vdW-DF-cx run on B2 cobalt aluminide finished: density of states within about 0.2 eV of the Fermi level = 0.495 states/eV per atom, mean Fermi velocity = 3.075 10⁵ m/s
r²SCAN run on F₆NbV (I4/mmm), uniaxial strain ε = +0.5% along [110] finished: magnetic moment = 0.00 μB/atom
PBEsol run on AgCa₂IO₆ (R3) finished: shear modulus (Hill average) = 25.92 GPa, Young's modulus (Hill average) = 67.42 GPa, elastic constant C11 = 157.1 GPa, elastic constant C12 = 94.85 GPa, elastic constant C13 = 31.04 GPa
optB88-vdW run on Ir₂LaNbTa (F222) finished: density of states within about 0.4 eV of the Fermi level = 0.665 states/eV per atom, energy of mixing from LaTa2Ir2 and LaNb2Ir2 in the I4/mmm structure = 1.315 meV/atom